Calculated properties

Within r²SCAN, TmFe2B2 (No. 139) is found to have a bulk modulus of 186 GPa.

Within r²SCAN, MnNi$_{5}$As (P4/mmm, tetragonal) is found to have a bulk modulus of 172 GPa.

Experimentally, InN (wurtzite, P63mc) has a bulk modulus of 125.5 GPa (X-ray diffraction). zinc-blende indium(III) nitride was studied in r²SCAN, where its bulk modulus equals 139 GPa.

Ti$_{2}$VCo (P4/mmm, tetragonal) was studied in r²SCAN, where its bulk modulus equals 128 GPa.

Ba$_{6}$Co$_{5}$O$_{15}$ (P1, triclinic) was studied in r2SCAN+U, where its bulk modulus equals 107 GPa.

Within r²SCAN, Bi2CuTiO6 (P21/c) is found to have a bulk modulus of 122 GPa.

AgCu$_{3}$O$_{4}$ (P4$_{2}$/m, tetragonal) was studied in r²SCAN, where its bulk modulus equals 139 GPa.

GaTi$_{4}$N$_{3}$ (P6$_{3}$/mmc, hexagonal) was studied in r²SCAN, where its bulk modulus equals 217 GPa.

Within r²SCAN, Sc$_{2}$HfFe$_{9}$ (R$\bar{3}$m, rhombohedral) is found to have a bulk modulus of 135 GPa.

Within r²SCAN, HfCrAl$_{4}$ (Pmma, orthorhombic) is found to have a bulk modulus of 104 GPa.

Within r²SCAN, ScMnP (P$\bar{6}$2m, hexagonal) is found to have a bulk modulus of 115 GPa.

Within r²SCAN, TaIr (Pmma, orthorhombic) is found to have a bulk modulus of 292 GPa.